First-principles data

## pentacopper silicide (Cu5Si) [R32]
r²SCAN results
ΔEf: -0.05 eV atom⁻¹

## RbKNaTiOF5 [Imm2]
PBEsol results
remark: doubtful: the cell and its end members may not have kept one structure
K2NaTiOF5–Rb2NaTiOF5 mixing energy (I4mm endmembers as reference): 1.284 meV per atom